Crystal & Space group & Case & Method & Remark & Result \\
\hline
ZrI4 adsorbed on bare Cu(111) & - & coverage 1.14 per nm², intact & r2SCAN+rVV10 & - & Bader net charge on the adsorbed molecule or its fragments -0.11 e; ΔΦ$_{ads}$ -0.55 eV \\
indium gallium zinc oxide & P2/m, #10 & Mg hopping between interstitial positions, with its cations ordered, path: the lowest for long-range travel along one line, charge +2 & HSE06 & not checked against measurements & E$_m$ 0.88 eV; migration volume (positive if pressure raises the barrier) -1.0 Å^3; dE_m/dε for in-plane biaxial strain, (001) plane (ε > 0 in tension) -65 meV/%; dE_m/dε (uniaxial stress ∥ [100], tensile ε > 0) -53 meV/% \\
HCHO* dissociation to HCO* + H* on CH/Ir(111) with 3.9 CH species/nm² & - & 1.03 nm² cell & rev-vdW-DF2 & this method missed its lab check on clean surfaces' barriers; the saddle is mainly another motion than the bond's breaking & energy barrier for the surface reaction from the adsorbed initial state 0.13 eV; reverse activation barrier from the separately adsorbed products 0.70 eV \\
the gas-phase dissociative ionization e⁻ + Hf(NMe2)2(OH) → Hf(NMe2)2⁺ + OH + 2 e⁻ & - & - & PBE0-D3(BJ)//ωB97X-D3(BJ) & not checked against measurements & thermochemical threshold at 0 K 11.05 eV \\
α-cristobalite SiO$_2$(101) surface with 4.9 single silanols/nm² & - & etch step (*O)3Si(NH2) + H2O(g) → (*O)3Si(OH) + NH3(g) (H2O replacing NH2), 1.63 nm² cell & transition-state theory on rev-vdW-DF2//r2SCAN+rVV10 & r2SCAN+rVV10 missed its lab check on barriers & decadic logarithm of the barrier-crossing frequency per vacant site in s⁻¹ from the gas at 1 Torr and 25 °C -9.0; decadic logarithm of the barrier-crossing frequency per vacant site in s⁻¹ from the gas at 1 Torr and 250 °C -4.0; decadic logarithm of the barrier-crossing frequency per vacant site in s⁻¹ from the gas at 1 Torr and 600 °C -1.2; base-10 logarithm of the first-order rate constant in s⁻¹ for reaction of the adsorbed reactant at 25 °C -8.7; base-10 logarithm of the first-order rate constant in s⁻¹ for reaction of the adsorbed reactant at 250 °C 0.8; base-10 logarithm of the first-order rate constant in s⁻¹ for reaction of the adsorbed reactant at 600 °C 5.9 \\
HfZrO4 & P21 & interstitial Mg, an ordered alloy & r2SCAN with HSE06 band edges + a polaron self-interaction correction & a lower state may be missing; a charge may not be stable & zero-phonon line for hole capture in charge state +1 4.59 eV; structural relaxation energy after a defect of charge +1 captures a hole 1.10 eV; mean phonon energy of the q → q + 1 hole-capture transition with q = +1 59 meV; lower bound to the Huang-Rhys S factor for hole capture at a centre in charge state +1 18.5; classical activation barrier to radiationless hole capture at a centre of charge +1 2.79 eV; emission bandwidth at room temperature for hole capture by a center of charge +1 0.66 eV \\
gas-phase dissociative ionization e⁻ + Cu(hfac)(vtms) → Cu(vtms) + hfac⁺ (rearranged) + 2 e⁻ & - & hfac: hexafluoroacetylacetonato, vtms: vinyltrimethylsilane & PBE0-D3(BJ)//ωB97X-D3(BJ) & not checked against measurements & thermochemical threshold at 0 K 15.15 eV \\
gaseous Si(nPr)Cl2 & - & name: dichloro(propyl)silicon & ωB97X-D3(BJ) & - & Hirshfeld charge on Si 0.28 e; Hirshfeld charge on the propyl ligand -0.02 e; Hirshfeld charge per Cl atom -0.13 e; spin population (Hirshfeld) of the silicon atom 0.69; Hirshfeld spin population on the propyl ligand 0.11; Hirshfeld spin density on each chlorine atom 0.10 \\
B at the coincidence boundary between Mo (110) and hexagonal wurtzite AlN (000-1) terminated by N & - & one solute atom per 0.84 nm², matched at 6:5 surface cells, rotated by 19.5°, AlN strained by 1.4% and -0.6% & GGA-PBEsol & the same calculation in r2SCAN missed its lab check; an idealized interface, with no sites tried inside the AlN; includes a transfer of charge that parted faces wouldn't have & Rice-Wang ΔW$_{sep}$ per solute, solute retained on the cleaved AlN surface (< 0 embrittling) -4.78 eV \\
gaseous HfS2 & - & name: hafnium disulfide & r2SCAN-D4//ωB97X-D3(BJ) & not checked against measurements & vertical ionisation energy (VIE) 8.35 eV; IP_ad 8.06 eV; EA_vert 2.42 eV; EA (adiabatic) 2.46 eV; first VDE of the corresponding monoanion 2.65 eV \\
ordered In$_{0.125}$Al$_{0.875}$N & Cm, #8 & Ni$_{i}$, an ordered alloy, with chemical potentials relative to the elements of -0.6 eV for Ni & r2SCAN with HSE06 band edges & a lower state may be missing; an unsure finite-size correction; not checked against measurements & E$_{form}$ at the VBM (q = +4) 1.08 eV; E$_{form}$ at the VBM (q = +3) 0.66 eV \\
the gas-phase reaction ZrCl(NH2)3 → ZrCl(NH2)2 + NH2 & - & - & CCSD(T)//PBE0-D3(BJ) & not checked against measurements & bond dissociation enthalpy, ΔH_298 414.6 kJ mol⁻¹ \\
Ge-site-doped SiGe (F-43m) with 7.3×10²⁰ Bi atoms per cm³ (3.12% of that sublattice) & - & ordered alloy, periodic array of neutral dopants, at the undoped r2SCAN lattice, no spin-orbit coupling & r²SCAN & not checked against measurements & Fermi energy measured from the bottom of the conduction band in the dopant-free host with as many added electrons and a uniform neutralizing background 0.234 eV \\
a-Al$_2$O$_3$ (7.2 OH/nm²) & - & reaction O-H* + MoO2Cl2 → O-MoO2Cl* + HCl at a full inhibitor layer of benzotriazole (bound by benzotriazole + OH* → C6H4N3* + H2O; 3.6 per nm²), less one molecule per cell,, 1.11 nm² cell, gas at 10 Pa & transition-state theory on ωB97M-V//r2SCAN+rVV10 & not checked against measurements; one patch of a glass that a learned potential made; the slab has a lower form; with estimated vibrations & Arrhenius parameter E$_a$ for the rate constant from the adsorbed state at 400 °C 1.05 eV; lg(k/s⁻¹) for the reaction starting from the adsorbed state, 400 °C 5.4; log10 of the rate constant of the reverse reaction in s⁻¹ at 400 °C 11.0; log10 of the reaction probability at 400 °C -3.5 \\
the gas-phase ion-pair formation e⁻ + Ru(OMe) → Ru⁺ + OCH3⁻ + e⁻ & - & - & CCSD(T)//ωB97X-D3(BJ) & not checked against measurements; an atom's spin-orbit lowering may be too small & thermochemical threshold at 0 K 8.46 eV \\
polar dissociation of an isolated W(CO)$_2$(NH$_3$) molecule to W(CO)(NH$_3$)⁻ and CO⁺ by electron impact & - & - & B2GP-PLYP-D3(BJ)//ωB97X-D3(BJ) & not checked against measurements & thermochemical threshold at 0 K 16.12 eV \\